With r2SCAN+rVV10, we obtain for the (101̄0) face of Na₆MnTe₄ in No. 186 a surface energy of 0.32 J/m2.

Calculations on the (0001) surface of Pd6Te in R-3m with r2SCAN+rVV10 yield a surface energy of 1.33 J/m2.

With DFT-LDA, we obtain for the (001) face of HfZr₂O in No. 15 a surface energy of 2.10 J/m2.

Calculations on the (111̄) face of HoTaO₄ in No. 13 with r²SCAN yield a surface energy of 1.01 J/m2.

With r²SCAN, we obtain for the (131) face of Y₂Ni₉Ga in No. 65 a surface energy of 2.07 J/m2.

With r²SCAN, we obtain for the (101̄4) face of SrHfP₂ in No. 166 a surface energy of 0.63 J/m2.

Calculations on the (101) surface of chalcopyrite ZnSnAs2 in I-42d with r²SCAN yield a surface energy of 0.66 J/m2.

Calculations on the (02-21) surface of Sn15SiS32 in R-3m with r²SCAN yield a surface energy of 0.40 J/m2.

With r2SCAN+rVV10, we obtain for the (101̄0) face of MgZnO₂ in No. 156 a surface energy of 1.47 J/m2.

Calculations on the (210) face of Cd₂Ge₂AsP₃ in No. 5 with r²SCAN yield a surface energy of 0.71 J/m2.

Calculations on the (101̄8) face of Sc₃Cu₂Ga in No. 164 with r2SCAN+rVV10 yield a surface energy of 1.71 J/m2.

With r²SCAN, we obtain for the (310) face of Hf₆Zr₃N in No. 36 a surface energy of 1.98 J/m2.

With r²SCAN, we obtain for the (101) face of Ag₂MgSiTe₄ in No. 121 a surface energy of 0.29 J/m2.

With r2SCAN+rVV10, we obtain for the (101̄0) face of Ta₂Mo₃Si in No. 194 a surface energy of 2.91 J/m2.

Calculations on the (1̄11) face of Na₈Tl₇Ni₈(BF₄)F₄₄ in No. 1 with r²SCAN yield a surface energy of 0.41 J/m2.

Calculations on the (213̄1) face of Sr₃Mg₁₆ in No. 194 with r²SCAN yield a surface energy of 0.76 J/m2.

With r²SCAN, we obtain for the (010) face of In₈SnSi₇O₂₈ in No. 8 a surface energy of 1.30 J/m2.

Calculations on the (301) face of melilite-type Y₂Be₂SiO₇ with r²SCAN yield a surface energy of 1.58 J/m2.

Calculations on the (101̄1) face of Zr₃TlC₂ in No. 194 with r²SCAN yield a surface energy of 1.97 J/m2.

Calculations on the (001) face of Ba₂PdO₃ in No. 71 with r²SCAN yield a surface energy of 0.50 J/m2.

With r2SCAN+rVV10, we obtain for the (221) face of MgIn₃ in No. 221 a surface energy of 0.61 J/m2.

Calculations on the (210) face of Nb₆FeRh in No. 200 with r2SCAN+rVV10 yield a surface energy of 2.93 J/m2.

With r2SCAN+U, we obtain for the (111) face of Ti₂VO₄ in No. 43 a surface energy of 1.55 J/m2.

With r²SCAN, we obtain for the (101̄1) face of PdAg₆ in No. 166 a surface energy of 1.12 J/m2.